Within r2SCAN+D3(BJ), I substituting for Te (site 6 of 7) in Zr3TiSeTe7 (P3m1) (1 in 21) is found to have a substitution energy of -0.4 eV.